Within DFT-r2SCAN, NiFeMo2 (P4/mmm) is found to have a unscreened plasma energy of free electrons of 6.09 eV, a least unscreened plasma energy over polarisations of 5.60 eV, a lowest plasmon of 15.79 eV, a plasmonic quality −ε1/ε2 at 633 nm of 0.10, a sunlight absorbed by an opaque piece of 33 % and a daylight through a 10 nm film of 14 %.
NiPtGe2 (P21/m) was studied in DFT-r2SCAN, where its unscreened plasma energy of free electrons equals 4.64 eV, its least unscreened plasma energy over polarisations equals 4.18 eV, its lowest plasmon equals 18.73 eV, its sunlight absorbed by an opaque piece equals 45 %, its daylight through a 10 nm film equals 23 % and its width of hyperbolic range equals 0.00 eV.
LaNb2O6 (C2/m) was studied in DFT-r2SCAN, where its unscreened plasma energy of free electrons equals 2.19 eV, its least unscreened plasma energy over polarisations equals 0.09 eV, its lowest plasmon equals 1.81 eV, its interband onset equals 1.17 eV, its width of clear window above plasmon equals 2.14 eV and its sunlight absorbed by an opaque piece equals 74 %.
PdBa2Si (Amm2) was studied in DFT-r2SCAN, where its unscreened plasma energy of free electrons equals 2.02 eV, its least unscreened plasma energy over polarisations equals 1.13 eV, its lowest plasmon equals 8.45 eV, its sunlight absorbed by an opaque piece equals 56 %, its daylight through a 10 nm film equals 33 % and its width of hyperbolic range equals 0.00 eV.
HfRh5Zn4 (P4/mmm) was studied in DFT-r2SCAN, where its unscreened plasma energy of free electrons equals 5.10 eV, its least unscreened plasma energy over polarisations equals 4.61 eV, its lowest plasmon equals 13.01 eV, its plasmonic quality −ε1/ε2 at 633 nm equals 0.03, its sunlight absorbed by an opaque piece equals 41 % and its daylight through a 10 nm film equals 28 %.
Within DFT-r2SCAN, Au8Zn2Sn (C2/m) is found to have a unscreened plasma energy of free electrons of 6.25 eV, a least unscreened plasma energy over polarisations of 5.99 eV, a plasmonic quality −ε1/ε2 at 633 nm of 1.1, a sunlight absorbed by an opaque piece of 24 %, a daylight through a 10 nm film of 26 % and a width of hyperbolic range of 0.00 eV.
Zn3Ni4Ti (Pmma) was studied in DFT-r2SCAN, where its unscreened plasma energy of free electrons equals 3.51 eV, its least unscreened plasma energy over polarisations equals 2.45 eV, its lowest plasmon equals 13.96 eV, its sunlight absorbed by an opaque piece equals 40 %, its daylight through a 10 nm film equals 18 % and its width of hyperbolic range equals 0.00 eV.
Sc3Ru (Pnma) was studied in DFT-r2SCAN, where its unscreened plasma energy of free electrons equals 1.76 eV, its least unscreened plasma energy over polarisations equals 1.59 eV, its lowest plasmon equals 11.21 eV, its sunlight absorbed by an opaque piece equals 44 %, its daylight through a 10 nm film equals 23 % and its width of hyperbolic range equals 0.00 eV.
Al4Pt3Sr2Si (P-4m2) was studied in DFT-r2SCAN, where its unscreened plasma energy of free electrons equals 4.91 eV, its least unscreened plasma energy over polarisations equals 2.25 eV, its lowest plasmon equals 14.18 eV, its plasmonic quality −ε1/ε2 at 633 nm equals 0.51, its sunlight absorbed by an opaque piece equals 33 % and its daylight through a 10 nm film equals 27 %.
AlPt5Zr (P4/mmm) was studied in DFT-r2SCAN, where its unscreened plasma energy of free electrons equals 4.38 eV, its least unscreened plasma energy over polarisations equals 3.00 eV, its lowest plasmon equals 20.15 eV, its sunlight absorbed by an opaque piece equals 44 %, its daylight through a 10 nm film equals 11 % and its width of hyperbolic range equals 0.20 eV.
Au2Ag5Ba4 (P2/m) was studied in DFT-r2SCAN, where its unscreened plasma energy of free electrons equals 2.43 eV, its least unscreened plasma energy over polarisations equals 2.08 eV, its lowest plasmon equals 8.33 eV, its plasmonic quality −ε1/ε2 at 633 nm equals 0.41, its sunlight absorbed by an opaque piece equals 45 % and its daylight through a 10 nm film equals 41 %.
AgSnSeS (P4mm) was studied in r2SCAN+rVV10, where its unscreened plasma energy of free electrons equals 4.96 eV, its least unscreened plasma energy over polarisations equals 1.04 eV, its lowest plasmon equals 1.97 eV, its interband onset equals 0.49 eV, its width of clear window above plasmon equals 0.00 eV and its sunlight absorbed by an opaque piece equals 53 %.
Ba2PdGa5 (Cmcm) was studied in DFT-r2SCAN, where its unscreened plasma energy of free electrons equals 2.86 eV, its least unscreened plasma energy over polarisations equals 1.73 eV, its lowest plasmon equals 11.33 eV, its plasmonic quality −ε1/ε2 at 633 nm equals 0.05, its sunlight absorbed by an opaque piece equals 40 % and its daylight through a 10 nm film equals 24 %.
Within DFT-r2SCAN, AlZr3Hf3Sb2 (P-62m) is found to have a unscreened plasma energy of free electrons of 1.86 eV, a least unscreened plasma energy over polarisations of 1.26 eV, a lowest plasmon of 16.97 eV, a plasmonic quality −ε1/ε2 at 633 nm of 0.02, a sunlight absorbed by an opaque piece of 46 % and a daylight through a 10 nm film of 24 %.
Within DFT-r2SCAN, Rh4Ga3Sn (I4/mmm) is found to have a unscreened plasma energy of free electrons of 5.85 eV, a least unscreened plasma energy over polarisations of 5.07 eV, a lowest plasmon of 18.31 eV, a sunlight absorbed by an opaque piece of 44 %, a daylight through a 10 nm film of 28 % and a width of hyperbolic range of 0.00 eV.
Within DFT-r2SCAN, Zn3Ni2Ti3 (P-62m) is found to have a unscreened plasma energy of free electrons of 3.69 eV, a least unscreened plasma energy over polarisations of 2.81 eV, a lowest plasmon of 14.75 eV, a plasmonic quality −ε1/ε2 at 633 nm of 0.14, a sunlight absorbed by an opaque piece of 40 % and a daylight through a 10 nm film of 23 %.